* zinc-blende GaAs (F-43m), B on Ga's site next to a vacancy of Ga, charge -2, spin 1/2, about Cs symmetry, nucleus: As with 1 B at 2.16 Å and 3 Ga at 2.49 Å, 3.48 Å from the atom with the most spin: PBEsol on HSE06 geometries eQV_zz/h at the ⁷⁵As nucleus 26.5 MHz, local spin population from Voronoi analysis 0.032 electrons